According to DFT-PBEsol, AuIn2 (P4/mmm) (in the PdIn2 lattice) has a resistivity times mean free path, ρλ (along c) of 16.51 10⁻¹⁶ Ω m².
At the DFT-r2SCAN level, ScHf4Cu (P4/mmm) shows a resistivity times mean free path, ρλ (along c) of 26.06 10⁻¹⁶ Ω m².
According to DFT-r2SCAN, TaSi2C3 (I-4m2) has a resistivity times mean free path, ρλ (along c) of 33.94 10⁻¹⁶ Ω m².
At the DFT-PBEsol level, LaNi2Si (R-3m) shows a resistivity times mean free path, ρλ (along c) of 22.92 10⁻¹⁶ Ω m².
At the DFT-PBEsol level, La2CuAl3 (P3m1) shows a resistivity times mean free path, ρλ (along c) of 32.29 10⁻¹⁶ Ω m², a Poisson's ratio (Hill average) of 0.254, a longitudinal speed of sound in a polycrystal of 4.564 km/s, a transverse speed of sound in a polycrystal of 2.622 km/s and an elastic Debye temperature of 305.4 K.
According to DFT-r2SCAN, MgLaAu2Zn2 (P-3m1) has a resistivity times mean free path, ρλ (along c) of 18.22 10⁻¹⁶ Ω m².
At the DFT-PBEsol level, Ta2AuSi (P4/mmm) shows a resistivity times mean free path, ρλ (along c) of 16.97 10⁻¹⁶ Ω m².
At the DFT-r2SCAN level, MgLaPdSi2 (I-4m2) shows a resistivity times mean free path, ρλ (along c) of 23.59 10⁻¹⁶ Ω m².
At the DFT-PBEsol level, CaRu3B2 (P6/mmm) (in the CaCo3B2 lattice) shows a resistivity times mean free path, ρλ (along c) of 4.085 10⁻¹⁶ Ω m².
According to DFT-r2SCAN, ScNiGe (P63mc) (on the lattice of ScNiSn) has a resistivity times mean free path, ρλ (along c) of 9.393 10⁻¹⁶ Ω m².
At the DFT-r2SCAN level, MoAl4 (I4/m) shows a resistivity times mean free path, ρλ (along c) of 24.76 10⁻¹⁶ Ω m².
At the SOGGA level, Cu4Si (I-42m) shows a resistivity times mean free path, ρλ (along c) of 21.08 10⁻¹⁶ Ω m².
At the DFT-r2SCAN level, Cd2LaZn3 (P6/mmm) shows a resistivity times mean free path, ρλ (along c) of 15.21 10⁻¹⁶ Ω m².
At the DFT-r2SCAN level, TaZrVN3 (P-6) shows a resistivity times mean free path, ρλ (along c) of 13.53 10⁻¹⁶ Ω m².
At the DFT-PBEsol level, SrLaZn2Si2 (P-3m1) shows a resistivity times mean free path, ρλ (along c) of 116.9 10⁻¹⁶ Ω m², a Poisson's ratio (Hill average) of 0.207, a longitudinal speed of sound in a polycrystal of 5.084 km/s, a transverse speed of sound in a polycrystal of 3.090 km/s and an elastic Debye temperature of 360.5 K.
According to DFT-PBEsol, Mg2Cu (P6_3/mmc) (in the Mg2Pd lattice) has a resistivity times mean free path, ρλ (along c) of 10.53 10⁻¹⁶ Ω m².